At the DFT-HSE06 level, a (101)-oriented film of TiHg (about 14 Å thick, with Ag for the outermost Hg) (remark: doubtful) shows a workfunction of 4.03 eV.
At the HISS level, the (11-20) surface of ZrAuGa in P-6m2 (6.5 Å film) shows a workfunction of 4.60 eV.
At the DFT-r2SCAN level, a (101)-oriented surface of Y5Ag in P4/mmm, no. 123 (13.6 Å film) shows a workfunction of 3.01 eV.
At the SG4 level, the (10-10) surface of CaAu2AgZn2 in P-3m1 (7.7 Å film) shows a workfunction of 4.27 eV.
At the DFT-PBEsol level, a (11-20)-oriented surface of BaPtAl2 in R3m, no. 160 (8.7 Å film) shows a workfunction of 3.22 eV.
According to DFT-PBEsol, the (101) surface of Zr3Ir in I-42m (12.5 Å film) has a workfunction of 3.94 eV.
At the DFT-r2SCAN level, a (110)-oriented surface of Heusler TiCo2Al (4.1 Å film) (remark: doubtful) shows a workfunction of 4.35 eV.
According to r²SCAN+D3(BJ)-ATM, a (010)-oriented surface of Sr3In4Al2 in C2/m, no. 12 (4.9 Å film) has a workfunction of 2.82 eV.
According to HSE12s, a (0001)-oriented surface of ZrTi2Ni9 in R-3m, no. 166 (18.7 Å film) has a workfunction of 4.74 eV.
According to DFT-r2SCAN, a (101)-oriented surface of Ba3Mg2 in P4/mmm, no. 123 (16.8 Å film) has a workfunction of 2.67 eV.
At the DFT-r2SCAN level, the (11-20) surface of Sr3InO in P63/mmc (10.9 Å film) shows a workfunction of 3.08 eV.
According to DFT-r2SCAN, a (0001)-oriented surface of EuHg3 in P63/mmc, no. 194 (10.1 Å film) (remark: not the ground state) has a workfunction of 3.65 eV.
At the r²SCAN+rVV10 level, a (11-20)-oriented surface of BaLaTe2 in R-3m, no. 166 (9.3 Å film) shows a workfunction of 2.58 eV.
According to BEEF-vdW, the (110) surface of Ti2TaRh3 in P4/mmm (4.1 Å film) has a workfunction of 4.36 eV.
According to DFT-PBEsol, a (100) film of MgYAl4 (about 9 Å thick ({11-20} on the underlying hexagonal axes)) has a workfunction of 4.08 eV.
At the DFT-HSE06 level, a (110)-oriented surface of Ru3PtGeSi3 in P4mm, no. 99 (10.6 Å film) shows a workfunction of 4.89 eV.
At the DFT-HSE06 level, the (10-10) surface of Sr2Au3Al6 in P-62m (13.7 Å film) shows a workfunction of 3.11 eV.
According to DFT-r2SCAN, a (101)-oriented surface of Hf2MnB2 in P4/mbm, no. 127 (8.7 Å film) (remark: doubtful) has a workfunction of 3.62 eV.
According to DFT-r2SCAN, a (110)-oriented film of MgY2Ag (about 10 Å thick, with Cu for the outermost Ag) has a workfunction of 3.62 eV.
At the DFT-HSE06 level, a (001)-oriented film of CoRh2Te4 (about 12 Å thick (on the ordered crystal's own axes), with Se for the outermost Te) shows a workfunction of 5.06 eV.
According to DFT-PBEsol, a (0001) film of Zr3In (about 10 Å thick, with Sn for the outermost In) has a workfunction of 4.18 eV.
At the DFT-HSE06 level, the (100) surface of NaOsO3 in Pnma (10.7 Å film) (remark: doubtful) shows a workfunction of 5.34 eV.
According to DFT (LDA), a (10-10)-oriented surface of TiV2 in P63/mmc, no. 194 (8.7 Å film) has a workfunction of 4.17 eV.
At the DFT-HSE06 level, a (110)-oriented surface of RuPt4Pd in P4/mmm, no. 123 (5.8 Å film) shows a workfunction of 5.42 eV.
According to DFT-r2SCAN, a (100)-oriented film of W5Mo4 (about 9 Å thick, with Ta for the outermost W) has a workfunction of 4.14 eV.
According to DFT (LDA), a (110)-oriented surface of Sc2HfCu in P4/mmm, no. 123 (8.9 Å film) has a workfunction of 2.91 eV.
According to DFT-r2SCAN, a (10-11)-oriented surface of Cu3Al2 in R-3m, no. 166 (9.3 Å film) has a workfunction of 4.37 eV.
According to DFT-r2SCAN, a (010)-oriented film of HfIn2 (about 14 Å thick, with Al for the outermost In) has a workfunction of 4.01 eV.
At the DFT-HSE06 level, the (001) surface of Y2Ge3 in Immm (4.2 Å film) shows a workfunction of 2.56 eV.
At the rev-vdW-DF2 level, a (100)-oriented surface of Mg6RhAg in I4/mmm, no. 139 (4.6 Å film) shows a workfunction of 3.80 eV.
According to SOGGA, a (11-20)-oriented surface of Mg2Y3In in P-3m1, no. 164 (10.6 Å film) has a workfunction of 3.67 eV.
At the DFT-HSE06 level, a (100)-oriented surface of Sc4CNO2 in I4/mmm, no. 139 (6.7 Å film) shows a workfunction of 2.03 eV.